With DFT-PBEsol, we obtain for Ge2Mg2SSe2Te3 [Cm] (remark: doubtful: the cell and its end members may not have kept one structure) a mixing energy relative to Mg2Ge2Se3Te3 and Mg2Ge2S3Te3 in the Cm structure of -10.65 meV/atom.

With hybrid DFT (HSE06), we obtain for the (010) surface of CoCrP2 [P21/m] (6.1 Å film) (remark: doubtful: it includes the strain energy of another functional's geometry) a surface energy of 1.3 J m⁻².